Within PBEsol + Kubo-Greenwood, randomly distributed substitutional O on N sites in tantalum nitride (TaN) (No. 225) (2.9 defects per 100 lattice sites, i.e. 6% of the N sublattice, static lattice, directionally averaged) (remark: not checked against measurements; unreliable and perhaps mostly an artifact, as the method gives even the perfect crystal a sizable resistivity; the perfect host distorts too; part may come from the host's own distortion) is found to have a residual resistivity of 35.8 μΩ cm and a residual resistivity per defect concentration of 12 μΩ cm per % of sites.
Within LDA + Kubo-Greenwood on PBEsol geometries, O atoms randomly occupying interstitial sites in rhodium aluminide (RhAl) (No. 221) (mean over directions with stationary atoms, 2.8 defects for every 100 sites of the host lattice) (remark: not checked against measurements) is found to have a residual resistivity of 72.1 μΩ cm and a residual resistivity per defect concentration of 25 μΩ cm per % of sites.
Randomly placed Cl atoms on N sites in HfN (Fm-3m) (12.0 per 100 lattice sites, or 24% of the N sites, atoms at rest, averaged over directions) was studied in PBEsol + Kubo-Greenwood (remark: not checked against measurements; over 15% unsure, as the sampled cells differ; the lattice partly rebuilt itself on relaxing; a cell changed shape, which a film might not allow; not fully relaxed), where its residual resistivity equals 103 μΩ cm and its residual resistivity per defect concentration equals 8.6 μΩ cm per % of sites.
Within PBEsol + Kubo-Greenwood, randomly distributed substitutional Rh on Si sites in Rh2Si (No. 62) (6.2 defects per 100 lattice sites, i.e. 19% of the Si sublattice, static lattice, directionally averaged) (remark: not checked against measurements; may be somewhat high, as the method gives the perfect crystal a resistivity too; the perfect host distorts too) is found to have a residual resistivity of 106 μΩ cm and a residual resistivity per defect concentration of 17 μΩ cm per % of sites.